Computed values

Crystal; Space group; Case; Functional; Remark; Distance between the Ti-Al neighbours that the load stretches most (at 0% shear strain) [Å]; Distance between the Ti-Al neighbours that the load stretches most (at 1.4% shear strain) [Å]; Distance between the Ti-Al neighbours that the load stretches most (at 3.5% shear strain) [Å]; Distance between the Ti-Al neighbours that the load stretches most (at 7% shear strain) [Å]; Distance between the Ti-Al neighbours that the load stretches most (at 10.5% shear strain) [Å]; Distance between the Ti-Al neighbours that the load stretches most (at 14% shear strain) [Å]
tetragonal TiAl; P4/mmm; L1₀, (001)[110] shear, other stresses relaxed; r2SCAN; run without spin, though a magnetic state lies lower at the highest stress; 2.842; 2.856; 2.880; 2.924; 2.972; 3.024